First-principles data

With MACE-MPA-0 (machine-learned potential), we obtain for a neutral vacant O site (site 6 of 6) in SnSiGeO6 (P1) (27-atom simulation cell, with respect to the elemental phases) a defect formation energy of 4.09 eV.
With DFT-PBEsol, we obtain for a neutral vacant Ga site in a sheet of gallium(II) telluride (supercell size: 36 atoms, chemical potential limit: Te-rich) a defect formation energy of 1.46 eV.
With PET-OMat-S (machine-learned potential), we obtain for a neutral vacant Ir site in IrCu (P4/mmm) (supercell size: 32 atoms, chemical potential limit: Cu-rich) a defect formation energy of 0.83 eV.
With PW91, we obtain for a neutral vacant O site (next to 2 Mg and 4 Zn) in MgZn3O4 (Pm-3m) (32-atom simulation cell, with respect to the elemental phases) (remark: doubtful: it includes the strain energy of another functional's geometry) a defect formation energy of 4.61 eV.